Computed values

## triclinic HgSnF6 (P-1, triclinic)
DD-r²SCANH with spin-orbit coupling results
calculated band gap: 6.49 eV

## cubic Ba3LaTi4O12 (Im-3m, cubic)
r²SCAN+U results
calculated band gap: 0.00 eV